DFT results

We ran rev-vdW-DF2 on the loss of one H atom from adsorbed CCHCHO to the Ru(0001) surface, leaving CCHCO* and H* (remark: not checked against measurements) and found that its reaction energy (each species adsorbed separately) is -0.19 eV.

When dissociation of adsorbed C$_2$H$_4$ into 2 adsorbed CH$_2$ on Mo(321) is calculated with RPBE//rev-vdW-DF2 (remark: not checked against measurements), the reaction energy (each species adsorbed separately) is -0.12 eV.

When the reaction Ru(tmm)(CO)3 → Ru(tmm)(CO)2* + CO (Ru(tmm)(CO)3 = tricarbonyl(trimethylenemethane)ruthenium) at a full inhibitor layer of butanoic acid (bound by nPrCOOH + OH* → C4H7O2* + H2O; 3.4 per nm²) on amorphous SiO$_2$ surface bearing 4.1 OH groups per nm² (surface cell area 1.45 nm²) is calculated with optB88-vdW//r2SCAN+rVV10 (remark: not checked against measurements; one patch of a glass that a learned potential made; the separated products may be too high; the slab has a lower form), the reaction energy (from the separated reactants to the separated products) is 1.26 eV.